According to PET-MAD-S 1.6 (machine-learned potential), β-polonium(10-10) (5.5 Å slab) has a surface energy of 0.33 J/m2.
According to r2SCAN, ZrRhZnIn(110) in #216 (6.9 Å slab) has a surface energy of 1.40 J/m2.
According to SevenNet-l3i5 (machine-learned potential), ilmenite-type zinc metastannate(10-11) in #148 (4.4 Å slab) has a surface energy of 1.37 J/m2.
At the r2SCAN level, SrPtAs(11-20) in #187 (10.6 Å slab) shows a surface energy of 0.96 J/m2.
According to HSE06, Y₆Al₂N(111) in #225 (5.5 Å slab) (remark: doubtful: it includes the strain energy of another functional's geometry) has a surface energy of 1.09 J/m2.
At the PBEsol level, Fe₂PtNi(100) in #119 (5.5 Å slab) shows a surface energy of 2.57 J/m2.
According to PBEsol, the (010) surface of Ti3MoGa2 in Cmmm (12.9 Å film) has a surface energy of 1.82 J/m2.
According to r2SCAN+D3(BJ)-ATM, Sr₂Cu₂ZnO₂Se₂(100) in #139 (6.0 Å slab) has a surface energy of 1.03 J/m2.
At the r2SCAN level, Hf₂Rh₆C(111) in #225 (9.2 Å slab) shows a surface energy of 2.46 J/m2.
According to optPBE-vdW, the (100) surface of ScRhCoSi2 in I-4m2 (3.8 Å film) (remark: doubtful: it includes the strain energy of another functional's geometry) has a surface energy of 2.01 J/m2.
According to PET-OMat-S (machine-learned potential), BaScSi(100) in #129 (7.2 Å slab) has a surface energy of 0.70 J/m2.
At the PET-OMAD-S (machine-learned potential) level, Sr₂CuSi(11-20) in #160 (6.2 Å slab) shows a surface energy of 0.68 J/m2.
According to PBEsol, HfTa₄Si₃(101) in #140 (4.5 Å slab) has a surface energy of 2.25 J/m2.
At the HISS level, In₂GaPSb₂(100) in #119 (4.4 Å slab) (remark: doubtful: it includes the strain energy of another functional's geometry) shows a surface energy of 0.46 J/m2.
According to MACE-MPA-0 (machine-learned potential), the (100) surface of Cs2CuAuCl6 in I4/mmm (7.1 Å film) has a surface energy of 0.10 J/m2.
According to TM, BaGaSbF(100) in #129 (9.6 Å slab) (remark: doubtful: it includes the strain energy of another functional's geometry) has a surface energy of 0.46 J/m2.
At the PBEsol level, Mn₂Fe(001) in #15 (9.8 Å slab) shows a surface energy of 3.22 J/m2.
At the HSE06 level, Zr₆ZnSb₂(10-10) in #189 (6.6 Å slab) (remark: doubtful: it includes the strain energy of another functional's geometry) shows a surface energy of 1.78 J/m2.
At the PBEsol level, SrPt₄Ga₂(001) in #136 (4.0 Å slab) shows a surface energy of 1.45 J/m2.
According to HSE06, BaCF(010) in #12 (6.5 Å slab) has a surface energy of 0.52 J/m2.
At the mBEEF level, Hf₂NiSi₂(100) in #127 (6.1 Å slab) (remark: doubtful: it includes the strain energy of another functional's geometry) shows a surface energy of 2.10 J/m2.
At the r2SCAN level, Rh₃CuZn₂(010) in #65 (18.9 Å slab) shows a surface energy of 1.86 J/m2.
At the PET-OMat-S (machine-learned potential) level, the (0001) surface of Ru2Co5 in R-3m (14.2 Å film) shows a surface energy of 2.21 J/m2.
At the HSE06 level, MgLaGa₂Al(100) in #119 (10.8 Å slab) (remark: doubtful: it includes the strain energy of another functional's geometry) shows a surface energy of 1.08 J/m2.
According to MACE-MPA-0 (machine-learned potential), WIr₂Al₈(001) in #71 (16.5 Å slab) has a surface energy of 1.65 J/m2.
According to PET-OMat-S (machine-learned potential), Ga₂Al₃N₅(001) in #12 (9.2 Å slab) has a surface energy of 1.81 J/m2.
According to vdW-DF, Hf₂NiCu₃Al₂(11-20) in #156 (8.3 Å slab) (remark: doubtful: it includes the strain energy of another functional's geometry) has a surface energy of 1.93 J/m2.
According to PBEsol, Pt₅Ni₄Cu(110) in #123 (5.7 Å slab) has a surface energy of 2.42 J/m2.
According to r2SCAN, SrCaAuAl(110) in #38 (10.9 Å slab) has a surface energy of 0.66 J/m2.
According to r2SCAN, the (110) surface of MgHfPtZn in F-43m (6.8 Å film) has a surface energy of 1.51 J/m2.
According to PBEsol, Ta₃Mo₄Cr(110) in #123 (6.7 Å slab) has a surface energy of 3.06 J/m2.
According to r2SCAN, Ag₈As(100) in #139 (4.3 Å slab) has a surface energy of 1.06 J/m2.